crystal & symmetry & system & theory & remark & net magnetic moment μ [Bohr magnetons per atom] \\
\hline
Mn$_3$TeO$_6$ & R$\bar{3}$, No. 148 & biaxial ε$_∥$ = -2.25%, (11$\bar{2}$0) plane & r2SCAN & not the ground state & 1.50 \\
NiCu & Pm$\bar{3}$m, No. 221 & - & PBE & - & 0.08 \\